DFT results

Within r2SCAN + transition-state theory, an O vacancy in amorphous Ga-Zn oxide (Ga:Zn = 1:5) (150-atom sample no. 7) (remark: a learned potential made the glass; not checked against measurements; corrected for the glass's own relaxation) is found to have a log₁₀ D_eff (cm² s⁻¹) at 100 °C, accounting for trapping in charge state 0, with the Fermi level at the conduction-band minimum of -19.3, a log₁₀ D_eff (cm² s⁻¹) at 200 °C, accounting for trapping in charge state 0, with the Fermi level at the conduction-band minimum of -15.6, a log₁₀ D_eff (cm² s⁻¹) at 300 °C, accounting for trapping in charge state 0, with the Fermi level at the conduction-band minimum of -13.1 and a log₁₀ D_eff (cm² s⁻¹) at 400 °C, accounting for trapping in charge state 0, with the Fermi level at the conduction-band minimum of -11.3.